Calculated properties

crystal, system, method, remark, result
near-interface Ge dangling-bond defect in Al2O3/Ge(001) (three Ge neighbors) after substitution of N for the undercoordinated atom, "0.3 Å into the Ge from interface 1, the upper (001) face of Ge against Al2O3", HSE06, one site in one model; this method missed its lab check, "isotropic hyperfine coupling constant A_iso of the 73Ge nucleus with the most spin density, charge state +1 -49.0 MHz"
a Ge vacancy near the interface of pseudomorphic Si0.75Ge0.25 on Si(001), "3.4 Å into the Si0.75Ge0.25 from interface 1, at a site bonded to 2 Ge + 2 Si", HSE06, one site in one model; this method missed its lab check, "isotropic hyperfine coupling constant A_iso of the 73Ge nucleus with the most spin density, charge state +1 -131.7 MHz"
a Ge dangling bond (backed by three Si) near the interface of SiO2 on relaxed Si0.75Ge0.25(001), 0.6 Å into the Si0.75Ge0.25 from interface 2, HSE06, one site in one model; this method missed its lab check, "isotropic hyperfine coupling constant A_iso of the 73Ge nucleus with the most spin density, charge state 0 -168.8 MHz"
oxygen vacancy near the interface of germanium (001) with GeO2, "4.9 Å into the amorphous GeO2 from interface 2, at a site bonded to 2 Ge", HSE06, one site in one model; this method missed its lab check, "isotropic hyperfine coupling constant A_iso of the 73Ge nucleus with the most spin density, charge state -1 -669.7 MHz"